DFT results

## vacant O site in amorphous In–Ga–Zn oxide (In:Ga:Zn = 5:1:6), averaged over O sites with 2 In + 1 Ga neighbours
r²SCAN results
remark: a learned potential made the glass; not checked against measurements
ΔE relative to the O-site average, q = +2: 0.43 eV